DFT results

| compound | case | functional | remark | peak cross-section of the O K-edge absorption (1st of 3 peaks) [Mb] | peak cross-section of the O K-edge absorption (2nd of 3 peaks) [Mb] | peak cross-section of the O K-edge absorption (3rd of 3 peaks) [Mb] |
|---|---|---|---|---|---|---|
| a-InGaZnO$_{4}$ model prepared by cooling at 3 K/ps | O atom (neighbours Ga at 1.90 Å (which has 4 O), In at 2.20 Å (7 O), In at 2.21 Å (6 O), In at 2.57 Å (6 O); 3.27 Å from the defect) at an O vacancy (charge 0; the missing O was bonded to 2 Ga and 1 Zn; nearest metals Ga at 1.4 Å, Zn at 1.4 Å, Ga at 2.1 Å, Zn at 3.5 Å and Zn at 3.6 Å), spectral broadening 1 eV, measured ZnO peak used as the energy calibration standard | LAK with a full core hole on r2SCAN geometries | not checked against measurements; a learned potential made the glass | 1.09 | 0.99 | 0.91 |